Calculated properties

FeCoPdNi [#47]
functional: PBEsol
density: 9.846 g/cm³
mean distance to the nearest neighbour: 2.529 Å
lattice constant a: 3.565 Å
lattice constant b: 3.588 Å
lattice constant c: 3.691 Å
mean distance from the Co site to its 12 nearest neighbours: 2.556 Å

ordered Hf0.5Ti0.5N [#187]
functional: PBE
density: 9.878 g/cm³
mean distance to the nearest neighbour: 2.191 Å
lattice constant a: 3.059 Å
lattice constant c: 5.278 Å
mean distance from the Ti site to its 6 nearest neighbours: 2.177 Å

Sn2HfSiO8 [#35]
functional: PBEsol
density: 7.145 g/cm³
mean distance to the nearest neighbour: 1.909 Å
lattice constant a: 6.556 Å
lattice constant b: 6.570 Å
lattice constant c: 6.173 Å
mean distance from the Hf site to its 6 nearest neighbours: 2.058 Å

Co3NiFe4 [#229], uniaxial strain ε = -4.5% along [001]
functional: PBE
density: 8.331 g/cm³
mean distance to the nearest neighbour: 2.460 Å
shortest distance from Co to its first shell of neighbours: 2.460 Å
longest distance from Co to its first shell of neighbours: 2.460 Å
mean transverse strain: 1.942 %